r2SCAN meta-GGA gives an O atom (bonded to 5 Zn at 2.00 to 2.31 Å) in low-density a-InGaZnO$_4$ (ρ = 5.53 g/cm³) (defect-free, quenched sample 4) (remark: such values missed their lab check; a learned potential made the glass) a quadrupole coupling C_Q of ¹⁷O of 2.78 MHz and a field-gradient asymmetry η of 0.50. r2SCAN meta-GGA gives an O atom (bonded to 2 In and 2 Zn; 3.88 Å from the defect) at interstitial H (charge +1; as a hydroxyl; nearest metals Zn at 2.3 Å, Ga at 2.4 Å, Ga at 2.7 Å, Zn at 2.9 Å and Zn at 3.1 Å) in amorphous In-Ga-Zn-O (In:Ga:Zn = 1:1:2) (remark: such values missed their lab check; a learned potential made the glass; includes a lasting rearrangement of the glass) a quadrupole coupling C_Q of ¹⁷O of -1.74 MHz and a field-gradient asymmetry η of 0.77. LAK on r2SCAN geometries gives an O atom (bonded to 3 In and 1 Zn; 2.52 Å from the defect) at an O vacancy (charge 0; the missing O was bonded to 4 In; nearest metals In at 2.0 Å, In at 2.1 Å, In at 2.3 Å, In at 2.4 Å and In at 3.5 Å) in amorphous In-Zn-O with In:Zn = 5:1 (remark: such values missed their lab check; a learned potential made the glass; it may ionize in a larger cell) a quadrupole coupling C_Q of ¹⁷O of 2.03 MHz. HSE06 on r2SCAN geometries gives an O atom (bonded to 2 In and 2 Zn at 2.00 to 2.27 Å) in amorphous In-Ga-Zn oxide (In:Ga:Zn = 1:3:6) (defect-free, quenched sample 2) (remark: such values missed their lab check; a learned potential made the glass; the sign means little, as η is near 1) a quadrupole coupling C_Q of ¹⁷O of -2.11 MHz. HSE06 on r2SCAN geometries gives an O atom (bonded to 2 In, 1 Ga and 1 Zn; 2.87 Å from the defect) at interstitial H (charge -1; as a hydroxyl; nearest metals Ga at 2.2 Å, Zn at 2.2 Å, Ga at 2.5 Å, Zn at 2.6 Å and In at 3.1 Å) in amorphous In-Ga-Zn-O (In:Ga:Zn = 4:2:3) (remark: such values missed their lab check; a learned potential made the glass; metals trap two of the electrons, and in HSE06 such forms are almost never as stable as charge +1; includes a lasting rearrangement of the glass) a quadrupole coupling C_Q of ¹⁷O of 2.24 MHz. LAK on r2SCAN geometries predicts that an O atom (bonded to 3 Ga; 2.55 Å from the defect) (the higher in coupling of 2 such) at an O vacancy holding one H (charge -1; as H on metal; the missing O was bonded to 3 Ga; nearest metals Ga at 1.6 Å, Ga at 1.9 Å, Ga at 2.4 Å, Ga at 3.2 Å and Ga at 3.5 Å) in am-Ga$_2$O$_3$ (remark: such values missed their lab check; a learned potential made the glass; metals trap two of the electrons, and in HSE06 such forms are almost never as stable as charge +1) has a quadrupole coupling C_Q of ¹⁷O of 5.78 MHz. r2SCAN meta-GGA predicts that an O atom (bonded to 2 Ga and 1 Zn; 3.15 Å from the defect) at interstitial H (charge -1; as a hydroxyl; nearest metals In at 2.5 Å, Zn at 2.5 Å, In at 2.9 Å, Zn at 3.0 Å and In at 3.2 Å) in amorphous In-Ga-Zn-O (In:Ga:Zn = 2:2:1) (remark: such values missed their lab check; a learned potential made the glass; metals trap two of the electrons, and in HSE06 such forms are almost never as stable as charge +1; includes a lasting rearrangement of the glass) has a quadrupole coupling C_Q of ¹⁷O of 5.03 MHz and a field-gradient asymmetry η of 0.85. HSE06 on r2SCAN geometries predicts that an O atom (bonded to 3 Ga at 1.82 to 2.20 Å) in amorphous Ga-Zn oxide (Ga:Zn = 2:1) (defect-free, quenched sample 2) (remark: such values missed their lab check; a learned potential made the glass; the sign means little, as η is near 1) has a quadrupole coupling C_Q of ¹⁷O of -4.85 MHz. LAK on r2SCAN geometries predicts that an O atom (bonded to 2 In, 1 Ga and 1 Zn; 2.93 Å from the defect) at an O vacancy (charge +2; the missing O was bonded to 2 In, 1 Ga and 1 Zn; nearest metals In at 2.1 Å, Zn at 2.4 Å, Ga at 2.4 Å, In at 2.7 Å and In at 3.5 Å) in amorphous In-Ga-Zn oxide (In:Ga:Zn = 2:1:1) (remark: such values missed their lab check; a learned potential made the glass; the structure isn't a minimum in HSE06) has a quadrupole coupling C_Q of ¹⁷O of -1.09 MHz. LAK on r2SCAN geometries gives an O atom (bonded to 3 Ga; to 1 In and 3 Ga without the defect; 2.77 Å from the defect) at an O vacancy holding one H (charge -1; as H on metal; the missing O was bonded to 1 In and 3 Ga; nearest metals In at 2.0 Å, Ga at 2.1 Å, Ga at 2.2 Å, Ga at 2.4 Å and Ga at 3.2 Å) in amorphous In-Ga oxide (In:Ga = 1:2) (remark: such values missed their lab check; a learned potential made the glass; metals trap two of the electrons, and in HSE06 such forms are almost never as stable as charge +1) a quadrupole coupling C_Q of ¹⁷O of 3.42 MHz. LAK on r2SCAN geometries gives an O atom (bonded to 2 In and 1 Ga; 3.82 Å from the defect) at interstitial H (charge -1; as a hydroxyl; nearest metals Ga at 2.4 Å, Zn at 2.6 Å, In at 3.0 Å, Ga at 3.1 Å and Zn at 3.3 Å) in amorphous In-Ga-Zn oxide (In:Ga:Zn = 1:3:2) (remark: such values missed their lab check; a learned potential made the glass; metals trap two of the electrons, and in HSE06 such forms are almost never as stable as charge +1; includes a lasting rearrangement of the glass) a quadrupole coupling C_Q of ¹⁷O of 5.16 MHz.